DFT results

We ran rev-vdW-DF2 on N$_{2}$O(ads) on Mo(110) precovered with cyclopentadienyl (Cp) groups at 2.3 per nm² (1.75 nm² cell) (remark: an adsorbed state may be short-lived; it may split as it lands) and found that its shortest N-Mo distance (adsorbate N, surface Mo) is 2.06 angstrom, its shortest O-Mo distance (adsorbate O, surface Mo) is 2.00 angstrom, its N-N bond length of the adsorbed species is 1.35 angstrom and its N–O bond length in the adsorbate is 1.47 angstrom.